Compound; Space group; Theory; Result
dilithium cuprate (Li₂CuO₂); C2/m, no. 12; r2SCAN; bulk elastic modulus 99 GPa
Ba12NiRu3O28; P1; r2SCAN; "rigidity modulus 31 GPa; elastic modulus 80 GPa"